Q: What does DFT (r2SCAN) give for Ba6Pd2O (C2/c)?
A: The formation energy is -0.87 eV atom⁻¹.

Q: What does DFT (r2SCAN) give for BiInSe3 (R3m)?
A: The formation energy is -0.55 eV atom⁻¹.

When ThAl3 (P63/mmc) is measured, the formation enthalpy is -0.289 eV/atom (298 K).
Q: What does DFT-PBEsol give for ThAl3 (P63/mmc)?
A: The formation energy is -0.38 eV atom⁻¹.

Task: estimate the DFT (r2SCAN) result for Mg2GeS4 (Pnma).
Answer: formation energy -1.17 eV atom⁻¹

Task: estimate the HSE06+D3 result for MgHgTe2 (I-42d).
Answer: formation energy -0.57 eV atom⁻¹

Q: What does r²SCAN+rVV10 give for CoGa11Se30 (P1)?
A: The formation energy is -0.43 eV atom⁻¹.

Task: estimate the DFT-PBEsol result for Zr6Ni2N (C2/m).
Answer: formation energy -0.69 eV atom⁻¹

Q: What does r²SCAN+rVV10 give for Ac4GeSe3 (I4/mmm)?
A: The formation energy is -1.94 eV atom⁻¹.

Q: What does r²SCAN+U give for Cr8WMo7F48 (R-3)?
A: The formation energy is -2.91 eV atom⁻¹.

Task: estimate the r²SCAN+rVV10 result for Hg2ZnS3 (Cmc2_1).
Answer: formation energy -0.45 eV atom⁻¹

Task: estimate the r²SCAN+rVV10 result for Cu2SiTe2Se (Imm2).
Answer: formation energy -0.14 eV atom⁻¹

Task: estimate the r²SCAN+rVV10 result for NaSn(HPO4)F (P2_1/c).
Answer: formation energy -2.16 eV atom⁻¹

Task: estimate the DFT-PBEsol result for MoRu3 (P63/mmc).
Answer: formation energy -0.05 eV atom⁻¹

Q: What does DFT (r2SCAN) give for DyMn6Sn6 (P6/mmm)?
A: The formation energy is -0.19 eV atom⁻¹.

Task: estimate the DFT (r2SCAN) result for L21 ScAu2In.
Answer: formation energy -0.69 eV atom⁻¹

Q: What does HSEsol give for Ca8Y7Bi8MoSe32 (C2/m)?
A: The formation energy is -1.44 eV atom⁻¹.

Task: estimate the r²SCAN+U+rVV10 result for Ti4VO8 (P1).
Answer: formation energy -2.95 eV atom⁻¹

Q: What does DFT (r2SCAN) give for Sc4Rh3Cu (P4/mmm)?
A: The formation energy is -0.87 eV atom⁻¹.

Task: estimate the DFT (r2SCAN) result for LiAlTiO4 (Imma).
Answer: formation energy -3.09 eV atom⁻¹

Task: estimate the DFT (r2SCAN) result for Fe2Ir (I4/mmm).
Answer: formation energy -0.17 eV atom⁻¹

Task: estimate the HSE06+D3 result for Cu2HgSnTe2S2 (C2).
Answer: formation energy -0.28 eV atom⁻¹

Task: estimate the DFT (r2SCAN) result for Cs2LiCl3 (Cmcm).
Answer: formation energy -2.19 eV atom⁻¹

Task: estimate the hybrid DFT (HSE06) result for chalcopyrite silver aluminium selenide.
Answer: formation energy -0.77 eV atom⁻¹

Q: What does DFT (r2SCAN) give for Y4PtTe (Pnma)?
A: The formation energy is -1.00 eV atom⁻¹.

Q: What does DFT (r2SCAN) give for Sr2Cu3Ge5 (Ibam)?
A: The formation energy is -0.36 eV atom⁻¹.

Q: What does r²SCAN+U give for Sr3Ga2O6 (I4/mmm)?
A: The formation energy is -2.73 eV atom⁻¹.

Q: What does r²SCAN+rVV10 give for TbCrTeO6 (P-31c)?
A: The formation energy is -2.42 eV atom⁻¹.

Q: What does DFT (r2SCAN) give for CrRu3 (P6_3/mmc)?
A: The formation energy is 0.04 eV atom⁻¹.

Q: What does DFT (r2SCAN) give for HfTi2N3 (Immm)?
A: The formation energy is -1.91 eV atom⁻¹.

Task: estimate the r²SCAN+rVV10 result for IrNb9S20 (P-1).
Answer: formation energy -1.11 eV atom⁻¹

Q: What does DFT (r2SCAN) give for TbAsTe (Pnma)?
A: The formation energy is -1.35 eV atom⁻¹.

Task: estimate the DFT (r2SCAN) result for NaIrBi (P4/nmm).
Answer: formation energy -0.09 eV atom⁻¹